crystal & symmetry & system & functional & size of cubic forces relative to harmonic forces in per cent for classical thermal motion & four-phonon share of heat-carrying phonon scattering in per cent & percentage of κ$_{lat}$ carried by phonon coherences \\
\hline
AgGeO(AsO4) & C2/c & at 300 K & r2SCAN & 15 & 9 & 14 \\
Ca11Fe2N10 & Cm & at 300 K & r2SCAN & 17 & 6 & 16 \\
half-Heusler TaCoSn & - & for T = 600 K & r2SCAN & 16 & 6 & 1 \\
B1 Ba1 F3 O1 & P2$_{1}$/c, monoclinic & for T = 600 K & r2SCAN & 19 & 25 & 30 \\
olivine NaYGeO$_{4}$ & - & for T = 600 K & r2SCAN & 22 & 11 & 20 \\
B6 Ge2 O16 Sr3 & P-1, triclinic & for T = 300 K & r2SCAN & 13 & 11 & 11 \\
monoclinic aluminium niobate & - & for T = 300 K & r2SCAN & 12 & 3 & 2 \\
Ba2 Se2 Si1 Te2 & P2$_{1}$/m, monoclinic & for T = 300 K & r2SCAN+rVV10 & 19 & 10 & 9 \\
ordered CaSe$_{0.75}$S$_{0.25}$ & P4/mmm, tetragonal & for T = 600 K & r2SCAN+rVV10 & 24 & 16 & 4 \\
Cu1 Ge1 N1 O1 & Pmc2$_{1}$, orthorhombic & for T = 600 K & r2SCAN & 23 & 21 & 2 \\
ZrSe2 & P21/m & at 600 K & r2SCAN & 23 & 9 & 6 \\
Ag1 Al1 Ge1 S4 & I-4, tetragonal & for T = 300 K & r2SCAN & 18 & 16 & 4 \\
Cu3 O4 Sr1 & Cmmm, orthorhombic & for T = 600 K & r2SCAN & 28 & 16 & 16 \\
γ-PdCl2 & P21/c & at 600 K & r2SCAN+rVV10 & 25 & 25 & 4 \\
AlPS$_{4}$ (aluminium thiophosphate) & P-42c, tetragonal & for T = 300 K & r2SCAN+rVV10 & 15 & 22 & 8 \\
AgInGeSe4 & I-4 & at 300 K & r2SCAN+rVV10 & 20 & 20 & 4 \\
PdSeO3 & P21/m & at 600 K & r2SCAN+rVV10 & 21 & 14 & 5 \\
Ge2 Li1 N3 & Cmc2$_{1}$, orthorhombic & for T = 600 K & r2SCAN & 19 & 6 & 1 \\
Ge3 Zr5 & P6$_{3}$/mcm, hexagonal & for T = 300 K & r2SCAN & 13 & 5 & 2 \\
BaAl(BO$_{3}$)F$_{2}$ (barium aluminum borate difluoride) & P6$_{3}$/m, hexagonal & for T = 300 K & r2SCAN & 14 & 13 & 7 \\
As2 Mg1 O4 & P4$_{2}$/mbc, tetragonal & for T = 600 K & r2SCAN & 22 & 18 & 17 \\
LaVO$_{4}$ (lanthanum orthovanadate) & I4$_{1}$/a, tetragonal & for T = 600 K & r2SCAN & 21 & 10 & 18 \\
Ti$_{3}$AlC$_{2}$ (titanium aluminium carbide 312) & P6$_{3}$/mmc, hexagonal & for T = 300 K & r2SCAN & 12 & 8 & 1 \\
Al4 Cu1 In1 Se8 & C2, monoclinic & for T = 600 K & r2SCAN & 26 & 17 & 6 \\